At the r²SCAN level, an O atom (bonded to 1 In, 1 Ga and 1 Zn; 2.92 Å from the defect) at an O vacancy (charge 0; the missing O was bonded to 2 In, 1 Ga and 1 Zn; nearest metals In at 1.9 Å, In at 2.2 Å, Ga at 2.4 Å, Zn at 3.0 Å and Zn at 3.4 Å) in amorphous 2:1:3 indium-gallium-zinc oxide (remark: not checked against measurements; a learned potential made the glass; includes a lasting rearrangement of the glass; with the core hole its sign may differ) shows an O 1s binding energy shift without final-state effects, relative to the O average in the defect-free film of 0.05 eV and an initial-state O 1s core-level shift (CLS) from the same atom's binding energy in the pristine structure of 0.15 eV. According to r2SCAN+rVV10, wurtzite AlN with Ca on 8.33% of the cation sites and Ta on 4.17% of the cation sites (stress-free, one quasi-random Al42Ca4Ta2N48 cell, uniform polarization reversal through the layered hexagonal structure) has a saddle-point volume per cation site of 20.81 Å^3, a lattice parameter ratio c/a of the transition-state structure of 1.281 and a computed electronic band gap (at the transition state) of 2.09 eV. According to HSE06 on r2SCAN geometries, a Ga atom (neighbours O at 1.83, 1.83, 1.85 and 1.85 Å; nearest metal Ga at 3.04 Å; 4.7 Å from the defect) at an O vacancy holding one H (charge 0; as H on metal; the missing O was bonded to 2 Ga and 1 Zn; nearest metals Ga at 1.6 Å, Ga at 2.0 Å, Zn at 2.2 Å, Ga at 3.3 Å and Ga at 3.5 Å) in amorphous GaZnO_x (Ga/Zn = 1/1) (remark: a learned potential made the glass; it may ionize in a larger cell; this form is never the stable one in HSE06) has a local s spin magnetization inside the PAW sphere of 0.004 electrons, a np↑ − np↓ within the atomic PAW sphere of 0.002 electrons and a spin-up minus spin-down d occupation in the atom's PAW sphere of 0.001 electrons. At the r²SCAN level, the 12 O atoms (those within 4 Å of the defect) at interstitial H (charge -1; as H on metal; nearest metals Zn at 1.6 Å, In at 2.0 Å, Zn at 2.8 Å, Zn at 3.5 Å and Zn at 3.6 Å) in amorphous 2:1:2 indium-gallium-zinc oxide (remark: not checked against measurements; a learned potential made the glass; usually not the lowest form at this charge; without the cell's charged background, about 0.2 eV higher per unit of positive charge) shows an initial-state ⟨EB(defect) − EB(no defect)⟩ for the O 1s level of the same atoms of -0.10 eV. According to LDA, wurtzite GaN with Ca on 4.17% of the cation sites and Nb on 2.08% of the cation sites (stress-free, one quasi-random Ga45Ca2NbN48 cell, uniform polarization reversal through the layered hexagonal structure) (remark: the same calculation in r2SCAN+rVV10 missed its lab check; real films switch at far lower fields) has an intrinsic coercive field for forward switching, from the steepest slope of the energy path of 36.8 MV/cm and a backward intrinsic coercive field (maximum-slope estimate from the switching path) of 36.6 MV/cm. At the B3LYP-D4/C-PCM level, the second intermediate in the aqueous cleavage of the Zr-O bond of Zr(OH)3-OSi(OH)3 (a cluster model of a silicate of Zr) by H2O2 (keeping its O-O bond) (3 further explicit waters, etchant at 1 mol/L, a path on which the metal first binds the new group; at this point: with the bond whole and a new group other than water on the metal) shows a distance between the central Zr and the leaving O of 2.122 Å. At the PBEsol on rescaled r2SCAN geometries level, a suspended 0.57 nm diameter [111]-oriented nanowire of RuAl [#221] (periodic Al5Ru5 cell of 10 atoms, current parallel to the wire, at 300 K) (remark: not checked against measurements) shows a ballistic conductance of 2.30 G₀, a ballistic conductance per unit cross-sectional area of 0.697 ×10¹⁵ S/m², a ballistic conductance per area normalized to the bulk value of 0.500, a σ/σ_bulk (same constant τ) of 0.213 and a G↑/(G↑ + G↓) in the ballistic limit (↑ = majority spin) of 49 %. At the r2SCAN+rVV10 level, a Si atom (bonded to O and 3 C) of intact adsorbed SiMe3(OMe) on hydroxylated monoclinic HfO2(-111), with 2.3 terminal OH and 2.3 bridging OH per nm² (coverage 0.76 per nm²) (remark: at best metastable, as a reacted form is lower) shows an interatomic distance between bonded Si and O atoms of 1.72 Å, a length of the shortest silicon–carbon bond of 1.85 Å, a Si-C bond length (max) of 1.87 Å and a vertical position with respect to the top non-H surface atom prior to adsorption of 1.8 Å. At the r2SCAN+rVV10 with HSE06 band edges level, Mn(Al) in AlSb (remark: a further charge may be stable; this method missed its lab check) shows a highest stable charge q of 0.00 e and a q_min (lowest stable charge state) of -1 e. At the B3LYP-D4/C-PCM with 12 explicit outer waters level, [SbF3(OH)3]⁻(aq) (singlet state, octahedral geometry) shows a d_avg(Sb–F) of 1.983 Å, a mean Sb–OH bond distance of 1.969 Å, a number of hydrogen bonds accepted from the solute by outer-shell water molecules of 3 and a number of hydrogen bonds donated to the solute by outer-shell water molecules of 7. At the DD-PBE0 + transition-state theory with r2SCAN prefactors level, oxygen vacancy in amorphous InGaZnO4 (cooling rate 3 K/ps) (168-atom supercell, sample 3) (remark: a learned potential made the glass; not checked against measurements) shows an Ea from an Arrhenius fit of the defect diffusivity over 100–400 °C, charge state +2 of 1.36 eV and a log10 of the diffusion pre-exponential factor D0 in cm²/s, charge state +2, 100 to 400 °C of -1.1. According to RPBE//r2SCAN+rVV10, the removal of one surface atom as SiCl4(g) on rearranged form of bare C54-TiSi2(001), after adsorbing 7.7 Cl per nm² (1.57 nm² cell) (remark: not checked against measurements; a rebuilt layer, which a real surface needn't reach; an upper bound) has a ΔE_removal at the most favorable site found, with any ligands drawn from the surface of 0.37 eV. According to RPBE//rev-vdW-DF2, IrF6_ads + H_ads → IrF5_ads + HF_ads over IrSi(011) with Si termination (cell axes b < a < c) (remark: this method puts whole depositions too far uphill) has a surface reaction energy ΔE, each adsorbate in its own cell of -0.75 eV. According to HSE06, polar orthorhombic (Pca21) HfO2 with La on 3.12% of the cation sites and Nb on 3.12% of the cation sites (stress-free, one quasi-random Hf30LaNbO64 cell) (remark: not checked against measurements) has a computed electronic band gap (counting any defect levels) of 4.73 eV. At the r²SCAN level, H(i) in C [#227] (lowest formation energy configuration for each q) shows a min eig(Pij), elastic dipole tensor, q = -1, EF − E_VBM = 0 (positive for expansion) of 2.3 eV, a middle of the three eigenvalues of the elastic dipole P, charge state q = -1, Fermi level pinned at the VBM, P > 0 for expansion of 2.3 eV and a highest elastic dipole principal value for the defect with charge -1, Fermi level at the top of the valence band (expansion positive) of 41.6 eV. According to rev-vdW-DF2, a 5-layer stack of WSe2 in AbA CaC AbA BcB CaC stacking (sites lettered from the bottom, anions in capitals) (remark: not checked against measurements) has an average electrostatic potential at the atoms of layer 2 relative to those of layer 1 (layers numbered from the bottom) of 60.7 mV, an average electrostatic potential at the atoms of layer 3 relative to those of layer 2 (layers numbered from the bottom) of -51.9 mV, an average electrostatic potential at the atoms of layer 4 relative to those of layer 3 (layers numbered from the bottom) of -53.4 mV and an average electrostatic potential at the atoms of layer 5 relative to those of layer 4 (layers numbered from the bottom) of -62.0 mV. According to r2SCAN+rVV10, acetone adsorbed on fluorinated α-Al2O3(0001), with 15.3 bridging F per nm² (coverage 0.73 per nm², intact) (remark: not checked against measurements) has an E_ads (negative for stable adsorption) of -0.34 eV. At the ωB97M-V/SMD//B3LYP-D4 with 12 explicit outer waters level, the water-solvated [Ge(C3H2O4)2(H2O)2] complex (octahedral, singlet, ligand bound by 4 carboxyl O; ligand, in any protonation state: malonate) shows a total charge on the outer waters from IAO population analysis of 0.19 e. At the one-shot HSE06 on r2SCAN+rVV10 orbitals and geometries level, a free-standing (-201) film of 6 cation layers cut from β (C2/m) Ga2O3 (indexed on a 12.2 × 3.0 × 5.8 Å cell, at +2% biaxial strain, bare) (remark: not checked against measurements; the k-mesh can miss a band edge) shows an electron affinity (EA) based on the bulk conduction band edge, averaged over the top and bottom surfaces of 5.13 eV. According to optB86b-vdW, an antiparallel SnS2 homobilayer with the stacking sequence AbC AcB (vertical pressure Pz = 1 GPa, site labels in bottom-up order, uppercase anions) (remark: not checked against measurements) has an Ev vs. top-surface vacuum level of -6.842 eV and a CB edge position vs. top vacuum level of -5.472 eV. According to PBEsol ΔSCF on r2SCAN+rVV10 geometries, a C atom (in a molecule with no bond to the surface; bonded to H, O and 2 C) of intact adsorbed iPrOH on silanol-terminated SiO2 (α-cristobalite, (101) face) with 4.9 single ≡Si–OH sites per nm² (coverage 0.61 × 10¹⁴ cm⁻²) (remark: not checked against measurements) has a core-level C 1s binding-energy shift (relative to C bonded to H, O and 2 C in gaseous iPrOH) of 0.23 eV. At the RPBE//r2SCAN+rVV10 level, the etch step (*Ge)2(*SiCl)SiCl → the surface without it + SiCl2(g) (SiCl2 leaving, with its neighbour's Cl; Ge in place of two of the site's Si neighbours) on Si(100)-(2×1), with one Cl on each dimer atom (1.18 nm² cell) (remark: r2SCAN+rVV10 missed its lab check on desorption; for the first to leave a perfect terrace) shows an overall reaction energy to the desorbed products of 3.54 eV and a desorption energy (E_des) of the gas-phase product of -0.41 eV. According to r²SCAN, C substituting for Si at the (011) twin boundary in MnP-type NiSi (substituting for Si 0.9 Å from the boundary plane, one solute atom per 0.66 nm²) (remark: not checked against measurements) has a solute segregation energy, referenced to a substitutional site in bulk NiSi (negative values favour segregation) of 0.06 eV. According to PBE0-D3(BJ)//ωB97X-D3(BJ), dissociative electron attachment to gas-phase TeH(NCO) producing TeH⁻ and NCO (remark: not checked against measurements) has a 0 K thermochemical threshold energy of 0.44 eV.